Calculated properties

Ag3PS4 (Pmn21), +1% biaxial strain in the (100) plane, other dimensions held | r2SCAN+D4 | E_strain 1.548 meV/atom | mean in-plane stress (negative in compression) 1.145 GPa